compound  space group  functional  calculated energy gap [eV]
AgSbBr4  P2/m  SCAN  1.55
YAlN2  P4/mmm  HSE06  1.29